Calculated properties

r2SCAN+rVV10 gives tetragonal In$_{2}$BeMg$_{3}$Li$_{2}$Te$_{8}$ [#81] a shear modulus G of 14 GPa and a Young's modulus (Y) of 38 GPa.

r2SCAN meta-GGA gives rhombohedral TaHfN$_{3}$ [#148] a shear modulus G of 114 GPa and a Young's modulus (Y) of 297 GPa.

r2SCAN meta-GGA predicts that trigonal ZnH$_{2}$O [#156] has a shear modulus G of 10 GPa and a Young's modulus (Y) of 28 GPa.

DFT (PBEsol) gives triclinic Sn$_{5}$In$_{36}$CuNi$_{17}$Na [#1] a shear modulus G of 46 GPa and a Young's modulus (Y) of 118 GPa.

r2SCAN meta-GGA gives ReAu5Bi6Sb6 [P-3] a shear modulus G of 28 GPa and a Young's modulus (Y) of 76 GPa.

r2SCAN+rVV10 predicts that orthorhombic Zr$_{8}$KGe$_{8}$Sb$_{4}$Te$_{4}$ [#65] has a shear modulus G of 35 GPa and a Young's modulus (Y) of 87 GPa.

r2SCAN+U predicts that cubic Al$_{3}$ScCo$_{2}$O$_{8}$ [#212] has a shear modulus G of 92 GPa and a Young's modulus (Y) of 239 GPa.

r2SCAN meta-GGA predicts that tetragonal Mn$_{2}$SrN$_{4}$ [#97] has a shear modulus G of 36 GPa and a Young's modulus (Y) of 92 GPa.

r2SCAN meta-GGA predicts that triclinic Pt$_{2}$Ir$_{6}$B$_{8}$IBr$_{2}$ [#2] has a shear modulus G of 23 GPa and a Young's modulus (Y) of 58 GPa.

r2SCAN meta-GGA gives Y7TlN7 [P4/mmm] a shear modulus G of 64 GPa and a Young's modulus (Y) of 160 GPa.

r2SCAN meta-GGA gives tetragonal AlCoFe$_{6}$ [#123] a shear modulus G of 90 GPa and a Young's modulus (Y) of 231 GPa.

r2SCAN meta-GGA gives triclinic zinc orthovanadate (Zn$_{3}$V$_{2}$O$_{8}$) [#2] a shear modulus G of 31 GPa and a Young's modulus (Y) of 82 GPa.

r2SCAN meta-GGA gives Sc2Ti3B2C4 [P63/mmc] a shear modulus G of 169 GPa and a Young's modulus (Y) of 403 GPa.

r2SCAN meta-GGA gives monoclinic Ti$_{5}$ZrN$_{6}$ [#12] a shear modulus G of 184 GPa and a Young's modulus (Y) of 453 GPa.

r2SCAN+rVV10 predicts that orthorhombic W$_{17}$RuS$_{36}$ [#38] has a shear modulus G of 41 GPa and a Young's modulus (Y) of 99 GPa.

r2SCAN meta-GGA predicts that BiScO3 [Pnma] has a shear modulus G of 48 GPa and a Young's modulus (Y) of 122 GPa.

r2SCAN meta-GGA gives monoclinic ReW$_{2}$Ca$_{2}$KO$_{12}$ [#15] a shear modulus G of 27 GPa and a Young's modulus (Y) of 71 GPa.

r2SCAN+rVV10 gives Y4Sb3Te [Pmmm] a shear modulus G of 42 GPa and a Young's modulus (Y) of 104 GPa.

r2SCAN meta-GGA gives orthorhombic Lu$_{2}$Ca$_{5}$O$_{8}$ [#71] a shear modulus G of 77 GPa and a Young's modulus (Y) of 189 GPa.

r2SCAN+rVV10 gives monoclinic Ta$_{3}$Bi$_{2}$RbCs$_{2}$O$_{12}$ [#12] a shear modulus G of 25 GPa and a Young's modulus (Y) of 64 GPa.

r2SCAN meta-GGA gives tetragonal RhNi$_{2}$Y$_{3}$Sb$_{3}$ [#119] a shear modulus G of 51 GPa and a Young's modulus (Y) of 130 GPa.

r2SCAN+D4 predicts that trigonal Nb$_{2}$CI$_{2}$ [#164] has a shear modulus G of 27 GPa and a Young's modulus (Y) of 68 GPa.

r2SCAN meta-GGA gives CsTh2Te3 [P63/mmc] a shear modulus G of 15 GPa and a Young's modulus (Y) of 39 GPa.

r2SCAN+rVV10 predicts that monoclinic zinc titanium nitride (ZnTiN$_{2}$) [#9] has a shear modulus G of 59 GPa and a Young's modulus (Y) of 159 GPa.